Computed values

BiLi2NbS6 in R3
functional: SevenNet-l3i5 (machine-learned potential)
lowest optical phonon at the zone centre (negative if imaginary): 54.87 cm⁻¹

IMg2P in P3m1, same cell size and shape as Mg2PBr
functional: GGA-PBE
lowest optical phonon at the zone centre (negative if imaginary): 75.76 cm⁻¹
mean electronic relative permittivity: 6.558
long-wavelength refractive index (mean over directions): 2.561
birefringence (extraordinary less ordinary index): -0.043

HfO8Si2Zr in C222
functional: GGA-PBE
lowest optical phonon at the zone centre (negative if imaginary): 92.53 cm⁻¹

matlockite-type BaClF
functional: SevenNet-l3i5 (machine-learned potential)
lowest optical phonon at the zone centre (negative if imaginary): 72.99 cm⁻¹

MgSeTeZn in Pmm2, biaxially strained by +1.5% in the (001) plane, cell otherwise fixed
functional: PBEsol+U
lowest optical phonon at the zone centre (negative if imaginary): 55.12 cm⁻¹

AlBi2Ga in P-4m2
functional: GGA-PBE
lowest optical phonon at the zone centre (negative if imaginary): 34.67 cm⁻¹

anyuiite (AuPb2)
functional: GGA-PBEsol
lowest optical phonon at the zone centre (negative if imaginary): 41.74 cm⁻¹

BaHf2O6Sr in P4/mmm, (110) in-plane biaxial strain of -0.8%
functional: CHGNet 0.3.0 (machine-learned potential)
lowest optical phonon at the zone centre (negative if imaginary): 52.09 cm⁻¹

CuH3K in I4/mcm, uniaxially strained by +2.4% along [110]
functional: GGA-PBEsol
remark: doubtful: the cells may differ in a second way, such as a distortion that only some of them made, so their differences needn't come from the stated change
lowest optical phonon at the zone centre (negative if imaginary): 70.84 cm⁻¹

SnGe in Pmma, +1.5% shear strain between [100] and [010]
functional: GFN1-xTB (tight binding)
lowest optical phonon at the zone centre (negative if imaginary): 23.19 cm⁻¹

ZrTe in P-6m2, -0.75% biaxial strain in the (0001) plane
functional: MACE-MPA-0 (machine-learned potential)
lowest optical phonon at the zone centre (negative if imaginary): 176.8 cm⁻¹

Ag3In in P-3m1, biaxially strained by +2.4% in the (0001) plane, cell otherwise fixed
functional: PET-OMat-S (machine-learned potential)
lowest optical phonon at the zone centre (negative if imaginary): 37.03 cm⁻¹